Simulation summary

low-density amorphous InGaZnO$_4$ (4.75 g/cm³), O atom (bonded to 2 In, 1 Ga and 1 Zn at 1.89 to 2.19 Å), quenched sample no. 3, free of defects by r2SCAN with semicore states (remark: such values missed their lab check; a learned potential made the glass) => quadrupole coupling C_Q of ¹⁷O -2.97 MHz